DFT results

We ran PET-OMat-S (machine-learned potential) on NbTaTi2Si2Ge2 in Pmm2, No. 25 (1/1 SL) and found that its shear modulus (VRH average) is 43.33 GPa and its polycrystalline Young's modulus (Hill) is 118.1 GPa.
We ran PET-OMAD-S (machine-learned potential) on PbCdCs2Br6 in P4/mmm, No. 123 (1/1 SL) and found that its shear modulus (VRH average) is 9.19 GPa, its polycrystalline Young's modulus (Hill) is 24.33 GPa, its Poisson's ratio (Hill) is 0.323, its polycrystalline longitudinal sound velocity is 2.708 km s⁻¹, its polycrystalline shear wave velocity is 1.384 km s⁻¹ and its Debye temperature derived from elastic moduli is 138.7 K.
When CoFeMn in I4mm, No. 107 is calculated with MEAM (force field), the shear modulus (VRH average) is 56.49 GPa, the polycrystalline Young's modulus (Hill) is 153.0 GPa, the elastic tensor component C11 is 269.3 GPa, the elastic tensor component C12 is 103.2 GPa, the elastic tensor component C13 is 154.2 GPa and the elastic tensor component C33 is 216.3 GPa.
We ran PET-MAD-S 1.6 (machine-learned potential) on SnInCuAg5 in Pm, No. 6 (2/2 SL) and found that its shear modulus (VRH average) is 24.13 GPa and its polycrystalline Young's modulus (Hill) is 65.94 GPa.
We ran PET-OMAD-S (machine-learned potential) on ZrTiSi in Cmcm, No. 63 and found that its shear modulus (VRH average) is 67.81 GPa, its polycrystalline Young's modulus (Hill) is 171.1 GPa and its Γ-point frequency of the computational cell's topmost phonon branch is 402.5 1/cm.
When ordered Ta0.5Nb0.5C in P-6m2, No. 187 is calculated with MACE-MPA-0 (machine-learned potential), the shear modulus (VRH average) is 84.26 GPa, the polycrystalline Young's modulus (Hill) is 231.9 GPa, the elastic tensor component C11 is 454.7 GPa, the elastic tensor component C12 is 229.3 GPa, the elastic tensor component C13 is 209.8 GPa and the elastic tensor component C33 is 612.1 GPa.
When ZnMgSrN2 in P2/m, No. 10 (1/1 SL) is calculated with PET-OMat-S (machine-learned potential), the shear modulus (VRH average) is 70.27 GPa, the polycrystalline Young's modulus (Hill) is 170.7 GPa, the Poisson's ratio (Hill) is 0.215, the polycrystalline longitudinal sound velocity is 6.357 km s⁻¹, the polycrystalline shear wave velocity is 3.831 km s⁻¹ and the Debye temperature derived from elastic moduli is 520.3 K.
When Li2Cu2TiS4 in Cm (2 + 2 superlattice) is calculated with PET-OMAD-S (machine-learned potential), the shear modulus (VRH average) is 22.37 GPa, the polycrystalline Young's modulus (Hill) is 58.36 GPa, the Poisson's ratio (Hill) is 0.305, the polycrystalline longitudinal sound velocity is 4.936 km s⁻¹, the polycrystalline shear wave velocity is 2.616 km s⁻¹ and the Debye temperature derived from elastic moduli is 332.8 K.
When Cr2Ti2CN3 in Cmm2, No. 35 (2/2 SL) is calculated with MACE-MPA-0 (machine-learned potential), the shear modulus (VRH average) is 123.0 GPa, the polycrystalline Young's modulus (Hill) is 312.1 GPa, the Poisson's ratio (Hill) is 0.269, the polycrystalline longitudinal sound velocity is 8.049 km s⁻¹, the polycrystalline shear wave velocity is 4.528 km s⁻¹ and the Debye temperature derived from elastic moduli is 727.1 K.
We ran SevenNet-l3i5 (machine-learned potential) on Bi2ScFeO6 in R3 (1 + 1 superlattice) and found that its shear modulus (VRH average) is 45.60 GPa, its polycrystalline Young's modulus (Hill) is 119.2 GPa, its Γ-point frequency of the computational cell's topmost phonon branch is 612.4 1/cm, its Poisson's ratio (Hill) is 0.307, its polycrystalline longitudinal sound velocity is 4.644 km s⁻¹ and its polycrystalline shear wave velocity is 2.451 km s⁻¹.
When HgCd3S2Te2 in P3m1, No. 156 is calculated with LDA (remark: doubtful), the shear modulus (VRH average) is 12.77 GPa, the polycrystalline Young's modulus (Hill) is 35.42 GPa, the elastic tensor component C11 is 68.08 GPa, the elastic tensor component C12 is 48.11 GPa, the elastic tensor component C13 is 37.15 GPa and the elastic tensor component C33 is 87.13 GPa.
We ran MACE-MPA-0 (machine-learned potential) on NbTaCN in Pmm2, No. 25 (1/1 SL) and found that its shear modulus (VRH average) is 117.6 GPa, its polycrystalline Young's modulus (Hill) is 313.9 GPa and its Γ-point frequency of the computational cell's topmost phonon branch is 532.8 1/cm.
We ran PET-OMAD-S (machine-learned potential) on W2NbTaC2N2 in Pmm2, No. 25 (1/1 SL) and found that its shear modulus (VRH average) is 217.3 GPa, its polycrystalline Young's modulus (Hill) is 536.4 GPa, its Γ-point frequency of the computational cell's topmost phonon branch is 674.3 1/cm, its Poisson's ratio (Hill) is 0.234, its polycrystalline longitudinal sound velocity is 6.758 km s⁻¹ and its polycrystalline shear wave velocity is 3.980 km s⁻¹.
We ran MACE-MPA-0 (machine-learned potential) on ordered NiGe0.25Si0.75 in Pm, No. 6 and found that its shear modulus (VRH average) is 70.30 GPa and its polycrystalline Young's modulus (Hill) is 183.5 GPa.
When BaSrPt2AsP in P-3m1 (2 + 2 superlattice) is calculated with PET-OMat-S (machine-learned potential), the shear modulus (VRH average) is 26.04 GPa, the polycrystalline Young's modulus (Hill) is 69.89 GPa, the elastic tensor component C11 is 130.0 GPa, the elastic tensor component C12 is 84.79 GPa, the elastic tensor component C13 is 42.11 GPa and the elastic tensor component C33 is 92.39 GPa.
When CoMnAs2P2 in P2, No. 3 (2/2 SL) is calculated with SevenNet-0 (machine-learned potential) (remark: doubtful: it relaxed to a cell whose proportions differ from the given one's by over 8%), the shear modulus (VRH average) is 37.32 GPa, the polycrystalline Young's modulus (Hill) is 102.6 GPa, the Poisson's ratio (Hill) is 0.374, the polycrystalline longitudinal sound velocity is 5.468 km s⁻¹, the polycrystalline shear wave velocity is 2.449 km s⁻¹ and the Debye temperature derived from elastic moduli is 337.4 K.